{"compound": "TiP-type HfAs", "space_group": "P6₃/mmc", "system": "free holes", "method": "r2SCAN with spin–orbit coupling", "remark": "The undoped crystal's own electrons and holes change the coefficient by 10 μV/K or more up to 10²¹ per cm³ at 300 K, up to 10²¹ at 600 K and up to 10²¹ at 900 K, and the second set's often at heavier doping and lower temperature too. Those values, of which some even have their sign reversed, hang on the overlap, and on giving electrons and holes the same relaxation time. r2SCAN can close a real gap. HSE06 gives these bands no gap", "S (600 K, doping 1e+18 cm⁻³) [μV/K]": -25, "S (600 K, doping 1e+19 cm⁻³) [μV/K]": -25, "S (600 K, doping 1e+20 cm⁻³) [μV/K]": -24, "S (600 K, doping 1e+21 cm⁻³) [μV/K]": -5}
{"compound": "MnP-type PtGe", "method": "r2SCAN meta-GGA", "free-carrier plasma frequency [eV]": 4.5, "Fermi-surface rms of the electron group velocity [×10⁶ m/s]": 0.74, "ω_log [meV]": 11, "coupling-weighted RMS phonon energy [meV]": 13, "EPC constant λ × second moment of the phonon energy ⟨ω²⟩ [meV²]": 62, "energy below which phonons contribute 50% of the EPC constant λ [meV]": 9.8}
{"compound": "tetragonal IrLaP", "space_group": "I4₁md", "method": "r2SCAN meta-GGA", "N(EF) including spin-orbit coupling [per eV per atom]": 0.57, "cohesive energy with SOC [eV/atom]": 5.86}
{"compound": "monoclinic NaErS₂O₈", "space_group": "P2₁/m", "method": "r2SCAN meta-GGA", "rms atomic displacement of sodium per Cartesian direction at 0 K [Å]": 0.073, "rms atomic displacement of erbium per Cartesian direction at 0 K [Å]": 0.033, "rms atomic displacement of sulfur per Cartesian direction at 0 K [Å]": 0.042, "rms atomic displacement of oxygen per Cartesian direction at 0 K [Å]": 0.062}
{"compound": "rhombohedral BaZr₄P₆O₂₄", "space_group": "R3̄", "method": "r2SCAN meta-GGA", "electronic part of the relative permittivity (εel)": 2.90, "ε0 − ε∞": 8.23, "refr. index": 1.70, "linear birefringence": 0.024, "optical reflectivity at photon energies below Eg": 0.068, "electronic part of the polarisability (αel) [Å³ per formula unit]": 48.4}
{"compound": "1T-Ta₂CS₂", "method": "PBEsol with spin–orbit coupling", "ρa(300 K) [μΩ-cm]": 32, "c-axis resistivity at room temperature [μΩ-cm]": 570}
{"compound": "stannite-type SnMnCu₂S₄", "system": "S 2p XPS peak, reference: 2H-TaS2, in space group 194", "method": "r2SCAN meta-GGA", "binding energy EB (E_VBM = 0) [eV]": 162.03, "chemical shift of the core level [eV]": 1.22, "core-level binding energy shift due to initial-state effects [eV]": 0.85, "core-level shift due to final-state effects [eV]": 0.36}
{"compound": "tetragonal In₃AgP₂Te₂", "space_group": "P4̄m2", "method": "r2SCAN with spin–orbit coupling", "remark": "The undoped crystal's own electrons and holes change the coefficient by 10 μV/K or more up to 10¹⁹ per cm³ at 600 K and up to 10²⁰ at 900 K, and the second set's often at heavier doping and lower temperature too. Those values, of which some even have their sign reversed, hang on the gap, and on giving electrons and holes the same relaxation time. r2SCAN usually makes a gap too narrow. HSE06 gives these bands a gap of 0.60 eV", "undoped conductivity σ divided by scattering time τ at room temperature [×10¹⁸ per Ω m s]": 0.0072, "undoped conductivity σ divided by scattering time τ at 600 K [×10¹⁸ per Ω m s]": 0.27, "undoped conductivity σ divided by scattering time τ at 900 K [×10¹⁸ per Ω m s]": 1.1}